Calculated properties

Al2SiTe (I-42d, #122)
functional: DFT-r2SCAN
highest principal lattice thermal conductivity (LTC) at room temperature from an r2SCAN phonon BTE calculation: 16.08 W m⁻¹ K⁻¹

InAsSe3 (Cmc2_1, #36)
functional: HSE06+D3
computed E_g (direct): 1.67 eV
crystallographic density D_x: 6.08 g/cm^3
E_compound − E_competing phases: -12 meV atom⁻¹

KMgH3 (Pm-3m)
functional: r2SCAN with independent particles and HSE06's gap, where absorption reaches 1 per μm
remark: by direct transitions alone, 2.30 eV above the indirect gap
absorption onset (α = 1 μm⁻¹): 5.86 eV

ScNb2B6 (P6/mmm), (30-32) surface
functional: DFT-r2SCAN
WF: 4.18 eV